First-principles data

Crystal, Symmetry, Method, Colour CIELAB (L*), Colour CIELAB (a*), Colour CIELAB (b*), Colour CIELAB (C*)
Ag₆Au₅In, Immm, r²SCAN, 92, 0.00, 12, 12
Pd₇AsP₂, I4/mmm, r²SCAN, 79, 0.00, 7, 7
Y₂GeSb, Cmcm, r2SCAN+rVV10, 71, -1, -3, 3
CeAl₄, I4/mmm, r²SCAN, 81, 0.00, -4, 4
La2ZnGa10, I4/mmm, r²SCAN, 84, 0.00, 0.00, 1
Sc₅AuZn₄, P4/mmm, r²SCAN, 74, 1, 4, 4
ScRhZn, Cmcm, r²SCAN, 75, 0.00, 6, 6
La₂MgCo, C2/m, r²SCAN, 79, 1, 0.00, 1
MgPt₃, I4/mmm, r²SCAN, 85, -2, 2, 3
Mg₃AuN, Pm3̄m, r²SCAN, 85, -6, 39, 40
La₂PdGe₃, Fmmm, r²SCAN, 74, -1, 2, 2
Mg₂InSi, P2₁/m, r²SCAN, 84, -3, -4, 5